Simulation summary

W2MoGe3Si3 (I4mm), (001) biaxial strain, ε = +2% by revTPSS → calculated bandgap 0.0 eV
InScGaAlO6 (R3) by rSCAN → average electron effective mass 0.36 mₑ
MnIrGa2 (P4/mmm), +0.5% uniaxial strain along [100] by PET-OMat-S (machine-learned potential) → strain energy 0.179 meV per atom, tension-positive uniaxial stress 0.785 GPa
ordered Ge2.5Si0.5N4 (R-3m), -2.4% axial strain in the [1-100] direction by DFT-LDA (remark: doubtful) → hole conductivity effective mass (directional harmonic mean) 0.786 mₑ